Simulation summary

TaNbO4 in Cmmm
functional: DFT (PBEsol)
lowest zone-center optical phonon frequency (negative if imaginary): 103.1 cm^-1

TiRuPb in P-62m, at 2 GPa
functional: DFT (PBEsol)
density of electronic states g(E) within roughly 0.2 eV on either side of the Fermi level: 0.675 states/eV per atom

Te₂MoO₉ in P3̄m1
functional: MACE-MPA-0 (machine-learned potential)
polycrystalline shear modulus in the Voigt-Reuss-Hill approximation: 102.7 GPa
polycrystalline Young's modulus (Hill): 253.6 GPa
stiffness matrix element C11: 290.2 GPa
stiffness matrix element C12: 72.79 GPa
stiffness matrix element C13: 117.3 GPa
stiffness matrix element C33: 238.7 GPa

In₂Sc₃N₅ in I4/mmm
functional: DFT (PBEsol)
average volume per atom: 12 A^3/atom

β-CuCl, (0001) plane strained biaxially by +1%, remaining dimensions unchanged
functional: GW (G₀W₀@LDA)
calculated smallest direct gap: 1.530 eV
experiment: unstrained CuCl (F-43m): band gap = 3.4 eV (0 K)

TaBiBa₂O₆ in Amm2
functional: MACE-MPA-0 (machine-learned potential)
remark: without LO-TO splitting
top zone-centre optical mode: 748 cm^-1

MgLiBi in P4/nmm
functional: DFT (PBEsol)
remark: without LO-TO splitting
top zone-centre optical mode: 331 cm^-1

LaSi₂ in P6/mmm
functional: DFT (PBEsol)
mass per unit volume: 5.159 g/cm³
avg. NN distance r_NN: 2.647 angstrom
cell length a: 4.106 angstrom
c-axis lattice parameter: 4.301 angstrom
mean distance between the silicon site and the 3 closest atoms: 2.370 angstrom
experiment: LaSi2 (β): density = 5.1 g/cm³ (X-ray)